First-principles data

| crystal | space group | functional | volume [Å³/atom] |
|---|---|---|---|
| Y2ScInN4 | Cmmm, no. 65 | PET-MAD-S 1.6 (machine-learned potential) | 13.5 |
| ScTeH | P-6m2, no. 187 | HSE06 | 16.5 |
| ScPdNi4 | F-43m | r²SCAN+rVV10 | 12.4 |
| ordered Cd0.2Hg0.8Se | Imm2, no. 44 | Stillinger-Weber (force field) | 28.1 |